Computed values

GGA-PBEsol gives the (11-20) surface of CdPbSSe [R3m] (8.2 Å film) an ionization potential of 4.88 eV.
GGA-PBEsol predicts that RuIr(110) surface [P4/mmm] (film 3.8 angstroms in thickness) has an E_vac − EF of 5.40 eV.